Computed values

Within r2SCAN, CuAl (space group Pm3̄m, #221) is found to have a heat of formation of -0.17 eV atom⁻¹. When CuAl (η2, C2/m) is measured, the formation enthalpy is -39.9 kJ/mol.